crystal, case, theory, PAW-sphere p spin population of the atom [electrons]
anatase TiO2, "vanadium replacing Ti, charge 0, spin 1/2, about Cs symmetry, nucleus: O with 2 Ti at 1.91 to 1.96 Å and 1 V at 2.00 Å, 2.0 Å from the atom with the most spin", HSE06 hybrid DFT, -0.007